First-principles data

Hf<sub>2</sub>TaS<sub>4</sub>Te<sub>2</sub> (P3m1), tellurium-site antimony (next to 3 Ta), 1/8 substitution by rVV10 (remark: doubtful) → substitution energy 0.71 eV
CsRbTe3 (Cmc21), (110) surface, 20.5 Å film by DFT-PBEsol → CBM depth below vacuum 3.32 eV
CaNbVO<sub>6</sub> (Cm) by DFT-PBEsol → E<sub>form</sub> -2.81 eV per atom
ZrAuGaSn (Pmmm), neutral gold antisite on the zirconium site, pure-element reservoirs, 32-atom supercell by PET-OMAD-S (machine-learned potential) → defect formation enthalpy ΔH<sub>f</sub> 2.43 eV